DFT results

With r²SCAN, we obtain for LiLuO₂ in R-3m a magnetic moment of 0.00 Bohr magnetons per atom.
With r2SCAN+rVV10, we obtain for BiMoO₄ in P2₁/c a magnetic moment of 0.00 Bohr magnetons per atom.
With r2SCAN+rVV10, we obtain for PAt₃O₄ in Pbcn a magnetic moment of 0.00 Bohr magnetons per atom.
With r²SCAN, we obtain for Ga₂SiO₅ in P2₁/c a magnetic moment of 0.00 Bohr magnetons per atom.
Calculations on MnFe in Pnma with GGA-PBEsol yield a magnetic moment of 0.00 Bohr magnetons per atom.
Calculations on Li₉Al₁₃Cr₆O₃₀ in P-1 with r2SCAN+U yield a magnetic moment of 0.00 Bohr magnetons per atom.
With r2SCAN+rVV10, we obtain for Na₄AlNH₄ in R3m a magnetic moment of 0.00 Bohr magnetons per atom.
Calculations on HfTiSiO₆ in P2₁2₁2 with r²SCAN yield a magnetic moment of 0.00 Bohr magnetons per atom.
With r²SCAN, we obtain for InRuO₃ in Pnma a magnetic moment of 0.20 Bohr magnetons per atom.
With r2SCAN+rVV10, we obtain for ReOCl4 in I4 a magnetic moment of 0.00 Bohr magnetons per atom.
Calculations on Cu₅ScO₄ in Pmma with r²SCAN yield a magnetic moment of 0.00 Bohr magnetons per atom.
Calculations on Cu2TiO5 in C2 with r²SCAN (remark: the magnetic order is undecided) yield a magnetic moment of 0.08 Bohr magnetons per atom.
Calculations on YCuO₃ in Pnma with r²SCAN yield a magnetic moment of 0.00 Bohr magnetons per atom.
With r2SCAN+rVV10, we obtain for Li₇SbS₂ in Imm2 a magnetic moment of 0.00 Bohr magnetons per atom.
Calculations on YRu₃P₄ in P2₁/m with r2SCAN+rVV10 yield a magnetic moment of 0.00 Bohr magnetons per atom.
With r²SCAN, we obtain for Ru3Si in Pnma a magnetic moment of 0.00 Bohr magnetons per atom.